First-principles data

Within r²SCAN, La5Ga (C2/m) (remark: the magnetic order is undecided) is found to have a total magnetic moment per atom of 0.05 μB per atom.
Within PBE0, triclinic CuAl₇W₁₂O₄₈ (P1) (remark: the magnetic order is undecided) is found to have a total magnetic moment per atom of 0.03 μB per atom.
orthorhombic CaPtGa₂ (Cmcm) was studied in r²SCAN, where its total magnetic moment per atom equals 0.00 μB per atom.
Within r²SCAN+rVV10, LiSrN (Pnma) is found to have a total magnetic moment per atom of 0.00 μB per atom.
monoclinic TlTeS (P2₁/c) was studied in r²SCAN+rVV10, where its total magnetic moment per atom equals 0.00 μB per atom.
Within GGA-PBEsol, orthorhombic Zr₃ZnN (Cmcm) is found to have a total magnetic moment per atom of 0.00 μB per atom.
ThPdAl (P-62m) was studied in r²SCAN, where its total magnetic moment per atom equals 0.00 μB per atom.
Within r²SCAN, CaCu3Mn2Ru2O12 (Pn-3) (remark: the magnetic order is undecided) is found to have a total magnetic moment per atom of 0.25 μB per atom.
Within r²SCAN, tetragonal Fe₇Ni₅ (P4/mmm) is found to have a total magnetic moment per atom of 1.92 μB per atom.
orthorhombic Mn₇C₃ (Pnma) was studied in r²SCAN, where its total magnetic moment per atom equals 0.00 μB per atom.
ScNiSn (P-62c) was studied in r²SCAN, where its total magnetic moment per atom equals 0.00 μB per atom.
Within GGA-PBEsol, monoclinic Ba₇TiO₂(O₂)₇ (Cm) is found to have a total magnetic moment per atom of 0.00 μB per atom.
Within r²SCAN, orthorhombic La₃Y₂Mg₃ (Immm) is found to have a total magnetic moment per atom of 0.00 μB per atom.
Within HSE06+D3, altaite (PbTe) is found to have a total magnetic moment per atom of 0.00 μB per atom.
alpha-NaFeO2-type SrHfN₂ was studied in r²SCAN, where its total magnetic moment per atom equals 0.00 μB per atom.
Within r²SCAN, orthorhombic CsSrI₃ (Cmcm) is found to have a total magnetic moment per atom of 0.00 μB per atom.